PBEsol ΔSCF on r²SCAN+rVV10 geometries gives a surface Ga atom (bonded to 5 O, and to Br of the adsorbate; 1.7 Å below the adsorbate-free surface's top heavy atom) beside reacted HBr (split into Br (on Ga) and H (on O)) on hydroxyl-covered β-Ga2O3(010) slab with 5.8 terminal and 5.8 bridging OH per nm² of surface (coverage 0.73 per nm²) (remark: its lab check passed, but had no case like this; its calibration, in a metal, may not carry over; other products may be lower) a binding energy Eb of the gallium 2p3/2 level with respect to the vacuum level of the surface without adsorbates (calibrated to one measured line) of 1122.25 eV.